DFT results

Calculations on the Ir_Ti defect in monoclinic TiS₃ (P2₁/m, no. 11) (1 out of 8) with TM yield a net magnetic moment of the simulation cell (spin only) of 0.999 μ_B and a largest local spin magnetic moment μ_spin of 0.282 μ_B.
Calculations on the Ge_Sb defect in a sheet of BiSbSeTe₂ (1 out of 7) with r²SCAN (remark: doubtful: the moment doesn't fit the electron count, so bands are partly filled on this k-mesh) yield a net magnetic moment of the simulation cell (spin only) of 0.509 μ_B and a largest local spin magnetic moment μ_spin of 0.059 μ_B.
Calculations on the Co_Si defect (site 4 of 5) in trigonal SiC (P3m1, no. 156) (1 out of 20) with HSE03 yield a net magnetic moment of the simulation cell (spin only) of 1 μ_B and a largest local spin magnetic moment μ_spin of 1.668 μ_B.
Calculations on the neutral V_At defect (site 1 of 4) in monoclinic CdAt₃ (C2, no. 5) (supercell of 32 atoms) with r²SCAN+D3(BJ) yield a net magnetic moment of the simulation cell (spin only) of 1 μ_B and a largest local spin magnetic moment μ_spin of 0.146 μ_B.
Calculations on Cu substituting for Si in SrSiO3 (Pm-3m) (1 in 8) with PBEsol+SOC (remark: doubtful: the moment doesn't fit the electron count, so bands are partly filled on this k-mesh) yield a net magnetic moment of the simulation cell (spin only) of 2.132 μ_B, a largest local spin magnetic moment μ_spin of 0.908 μ_B and a largest magnitude of the atomic orbital moment μ_L of 0.104 μ_B.
With PBEsol+D3(BJ), we obtain for the neutral V_P defect (site 5 of 7) in rhombohedral InGaAl₅P₇ (R3m, no. 160) (supercell of 42 atoms) (remark: doubtful: the moment doesn't fit the electron count, so bands are partly filled on this k-mesh) a net magnetic moment of the simulation cell (spin only) of 0.859 μ_B and a largest local spin magnetic moment μ_spin of 0.207 μ_B.
With vdW-DF-cx, we obtain for the Tl_Cd defect in tetragonal CdIn₂O₄ (I4₁/amd, no. 141) (1 out of 4) (remark: doubtful) a net magnetic moment of the simulation cell (spin only) of 0.105 μ_B and a largest local spin magnetic moment μ_spin of 0.030 μ_B.
Calculations on a neutral Al-on-P antisite in SrAl2P2 (P63/mmc) (40-atom cell) with AM05 (remark: doubtful: the moment doesn't fit the electron count, so bands are partly filled on this k-mesh) yield a net magnetic moment of the simulation cell (spin only) of 1.204 μ_B and a largest local spin magnetic moment μ_spin of 0.291 μ_B.
Calculations on the Se_Br defect (1-fold site) in tetragonal Rb₂TeBr₆ (I4/m, no. 87) (1 out of 24) with r²SCAN yield a net magnetic moment of the simulation cell (spin only) of 1 μ_B and a largest local spin magnetic moment μ_spin of 0.203 μ_B.
Calculations on In substituting for Cd in BaCdOSe (P63mc) (1 in 8) with vdW-DF2 (remark: doubtful) yield a net magnetic moment of the simulation cell (spin only) of 0.000 μ_B and a largest local spin magnetic moment μ_spin of 0.000 μ_B.
With AM05, we obtain for the neutral V_Hf defect in orthorhombic Hf₂Pt₂AlSb (Fdd2, no. 43) (supercell of 24 atoms) (remark: doubtful) a net magnetic moment of the simulation cell (spin only) of 0.013 μ_B.
Calculations on the Se_Cl defect in trigonal KAgRuCl₆ (P312, no. 149) (16.7% Se substitution) with DFT-LDA yield a net magnetic moment of the simulation cell (spin only) of 1 μ_B and a largest local spin magnetic moment μ_spin of 0.517 μ_B.
With r²SCAN, we obtain for the neutral Oᵢ defect in cubic GdNiBi (F4̄3m, no. 216) (supercell of 24 atoms) a net magnetic moment of the simulation cell (spin only) of 56 μ_B and a largest local spin magnetic moment μ_spin of 6.840 μ_B.
With r²SCAN, we obtain for the neutral V_N defect (next to 3 Ga and 1 In) in cubic InGa₆AlN₈ (F4̄3m, no. 216) (supercell of 32 atoms) (remark: doubtful: the moment doesn't fit the electron count, so bands are partly filled on this k-mesh) a net magnetic moment of the simulation cell (spin only) of 0.888 μ_B and a largest local spin magnetic moment μ_spin of 0.111 μ_B.
With r²SCAN+D3(BJ)-ATM, we obtain for the Pt_Ag defect in orthorhombic AgC₄N₃ (Ima2, no. 46) (1 out of 6) a net magnetic moment of the simulation cell (spin only) of 1 μ_B and a largest local spin magnetic moment μ_spin of 0.391 μ_B.
Calculations on the neutral V_P defect (site 2 of 2) in triclinic MgMn₂P₂O₈F₂ (P1, no. 1) (supercell of 30 atoms) with GGA-PBEsol (remark: doubtful: the cell isn't fully relaxed) yield a net magnetic moment of the simulation cell (spin only) of 13 μ_B and a largest local spin magnetic moment μ_spin of 3.197 μ_B.
Calculations on the Zn_Li defect in cubic LiCl (F4̄3m, no. 216) (1 out of 27) with r²SCAN yield a net magnetic moment of the simulation cell (spin only) of 1 μ_B and a largest local spin magnetic moment μ_spin of 0.409 μ_B.
Calculations on Cr substituting for Zn in wurtzite ZnS (P63mc) (25% Cr) with r²SCAN yield a net magnetic moment of the simulation cell (spin only) of 4 μ_B and a largest local spin magnetic moment μ_spin of 3.521 μ_B.
Calculations on the Ru_Mo defect in MoO₃-II (P2₁/m, no. 11) (1 out of 8) with r²SCAN+rVV10 yield a net magnetic moment of the simulation cell (spin only) of 2 μ_B.
With SCAN, we obtain for Nb substituting for In in chalcopyrite AgInS2 (I-42d) (1 in 10) a net magnetic moment of the simulation cell (spin only) of 1.926 μ_B and a largest local spin magnetic moment μ_spin of 1.259 μ_B.
With PBEsol+D3, we obtain for the neutral V_Mg defect in tetragonal RbKMgH₄ (I4mm, no. 107) (supercell of 63 atoms) a net magnetic moment of the simulation cell (spin only) of 1.993 μ_B and a largest local spin magnetic moment μ_spin of 0.197 μ_B.
Calculations on the In_V defect in cubic Cs₂VBr₆ (Fm3̄m, no. 225) (1 out of 4) with HLE16 yield a net magnetic moment of the simulation cell (spin only) of 2 μ_B and a largest local spin magnetic moment μ_spin of 1.788 μ_B.
Calculations on a neutral V vacancy in SrV2O5 (P21/m) (32-atom cell) with r²SCAN+D3(BJ)-ATM (remark: doubtful: the run may have ended in a false, metastable or unconverged electronic or spin state) yield a net magnetic moment of the simulation cell (spin only) of 3 μ_B and a largest local spin magnetic moment μ_spin of 0.731 μ_B.
With GGA-PBEsol, we obtain for Zn substituting for As in UAs (Fm-3m) (1 in 16) (remark: doubtful) a net magnetic moment of the simulation cell (spin only) of 35.39 μ_B.